Computed values

Task: estimate the the RPA on two polymorphs result for orthorhombic NbO(PO4) (space group Pnma).
Answer: change in the energy above the starting phase on going from DFT to RPA 0.0 meV per atom, energy with respect to the starting phase in the random-phase approximation 0.0 meV per atom and RPA lowering of the energy relative to the starting structure 0.0 meV per atom

Q: What does the RPA on two polymorphs give for cryolite-type K3DyF6?
A: The change in the energy above the starting phase on going from DFT to RPA is 0.0 meV per atom and the energy with respect to the starting phase in the random-phase approximation is 0.0 meV per atom.

Task: estimate the the RPA on two polymorphs result for cubic AlN (space group F-43m, #216).
Answer: change in the energy above the starting phase on going from DFT to RPA 0.0 meV per atom, energy with respect to the starting phase in the random-phase approximation 0.0 meV per atom and RPA lowering of the energy relative to the starting structure 0.0 meV per atom

Task: estimate the the RPA on two polymorphs result for monoclinic InVO<sub>4</sub> (space group C2/m, #12).
Answer: change in the energy above the starting phase on going from DFT to RPA 0.0 meV per atom, energy with respect to the starting phase in the random-phase approximation 0.0 meV per atom and RPA lowering of the energy relative to the starting structure 0.0 meV per atom

Q: What does the RPA on two polymorphs give for alpha-PbO2-type GeO<sub>2</sub>?
A: The change in the energy above the starting phase on going from DFT to RPA is 0.0 meV per atom and the energy with respect to the starting phase in the random-phase approximation is 0.0 meV per atom.

Task: estimate the the RPA on two polymorphs result for trigonal BiPO<sub>4</sub>.
Answer: change in the energy above the starting phase on going from DFT to RPA 0.0 meV per atom, energy with respect to the starting phase in the random-phase approximation 0.0 meV per atom and RPA lowering of the energy relative to the starting structure 0.0 meV per atom

Q: What does the RPA on two polymorphs give for B1 SrTe?
A: The change in the energy above the starting phase on going from DFT to RPA is 0.0 meV per atom and the energy with respect to the starting phase in the random-phase approximation is 0.0 meV per atom.

Q: What does the RPA on two polymorphs give for LiFeP2O7 (space group P21)?
A: The change in the energy above the starting phase on going from DFT to RPA is 0.0 meV per atom, the energy with respect to the starting phase in the random-phase approximation is 0.0 meV per atom and the RPA lowering of the energy relative to the starting structure is 0.0 meV per atom.

Q: What does the RPA on two polymorphs give for cubic ZrOS?
A: The change in the energy above the starting phase on going from DFT to RPA is 0.0 meV per atom and the energy with respect to the starting phase in the random-phase approximation is 0.0 meV per atom.